| Compound | Space group | System | Theory | Remark | Result | measured |
|---|---|---|---|---|---|---|
| aluminum tetraoxycarbide | Cmc2₁ | +0.5% isotropic strain within the (001) plane | PBEsol | - | E_strain 0.461 meV per atom; mean in-plane stress (negative in compression) 1.181 GPa | - |
| K₂CaZnF₆ | Fm3̄m | - | PBEsol | - | atomic volume 15 Å³ per atom | - |
| MoPt₂ | I4/mmm | using the TaPt₂ cell parameters | LDA | - | D(E) averaged from about 0.2 eV below to about 0.2 eV above EF 0.785 states/eV per atom; average Fermi velocity 2.220 10⁵ m/s | - |
| AgScSe₂ | I4̄2d | - | HISS | - | calculated smallest direct gap 3.321 eV; reciprocal of the direction-averaged inverse hole effective mass 1.619 m_0 | - |
| MoPd₅ | Cmmm | - | PBEsol | - | unit cell dimension a 3.891 Å; cell length b 11.57 Å; lattice parameter c 3.885 Å; mass density 11.93 g cm⁻³; mean NN distance 2.693 Å | - |
| silicon monotelluride | Cmc2₁ | -1% isotropic strain within the (010) plane | LDA | - | calculated smallest direct gap 0.251 eV | - |
| Hf2PtS4Se2 | C2/m | - | AK13 | - | calculated smallest direct gap 1.524 eV | - |
| Sn₄C₅ | I4/m | - | LDA | - | D(E) averaged from about 0.2 eV below to about 0.2 eV above EF 0.650 states/eV per atom | - |
| InAl2BN4 | P-42m | at 2.5 GPa | r²SCAN | without LO-TO splitting | highest optical phonon frequency at Γ 769 cm^-1 | - |
| germyl chloride | Cmc2₁ | at a pressure of 6 GPa | PET-OMat-S+D3(BJ) (machine-learned potential) | without LO-TO splitting | highest optical phonon frequency at Γ 2224 cm^-1 | - |
| niobium metal | - | +1% isotropic strain within the (001) plane | HSE06 | - | calculated electronic band gap 0.0 eV | unstrained Nb (Im-3m): band gap = 0 eV (a metal, no gap) |
| LaPdSn | P6̄2m | - | HSE06 | - | D(E) averaged from about 0.2 eV below to about 0.2 eV above EF 0.215 states/eV per atom | - |
| LaAlPb | I4₁md | - | PBEsol | - | atomic volume 27 Å³ per atom | - |
| RhClBr₂ | C2/m | - | MACE-MPA-0+D3(BJ) (machine-learned potential) | - | atomic volume 25 Å³ per atom | - |
| HfRu2P2 | I4/mmm | - | PBEsol | - | K0 237 GPa | - |
| ScInBiO2 | I4mm | -2.4% biaxial strain in the (001) plane | HSE06 | - | D(E) averaged from about 0.2 eV below to about 0.2 eV above EF 0.157 states/eV per atom; E_strain 14.60 meV per atom; mean in-plane stress (negative in compression) -5.583 GPa | - |
| tin(IV) sulfide | I4̄2d | - | HSE06 | - | calculated electronic band gap 3.0 eV | SnS2 (P-3m1): band gap = 2.28 eV (single crystal, 300 K, indirect, XPS and IPES) |
| Ge2PtS2Te | P3m1 | - | LDA | - | formation enthalpy -0.2 eV/atom | - |
| Pd₂Co₃In₃ | P6̄2m | - | SCAN | - | D(E) averaged from about 0.2 eV below to about 0.2 eV above EF 0.486 states/eV per atom; spin polarization ratio near the Fermi energy -27.16 %; highest spin moment of any atom 1.723 μ_B | - |
| chalcopyrite CuGaS2 | I-42d | -1% uniaxial strain along [110] | MGGAC | - | calculated electronic band gap 1.7 eV | unstrained CuGaS2 (chalcopyrite, I-42d): band gap = 2.5 eV |
| K₄HClBr₂ | P2/m | +0.75% isotropic strain within the (001) plane | PBEsol+D3 | - | calculated electronic band gap 3.8 eV | - |
| BeGaAlTe₄ | I4̄ | +1.6% isotropic strain within the (001) plane | HSE06 | - | calculated smallest direct gap 2.407 eV; E_strain 2.947 meV per atom; mean in-plane stress (negative in compression) 0.993 GPa | - |
| CsAu₂Cl₂I | P2₁/m | - | r²SCAN | without LO-TO splitting | highest optical phonon frequency at Γ 220 cm^-1 | - |
| Sr2HfAlO6 | Fm-3m | - | SCAN | - | formation enthalpy -3.4 eV/atom | - |